Q: What does SCAN give for IrAuRuAl (space group Pmmm) (at 9 GPa)?
A: The electronic density of states near the Fermi level (within about 0.2 eV) is 0.678 states/eV per atom and the average v<sub>F</sub> is 4.442 10⁵ m/s.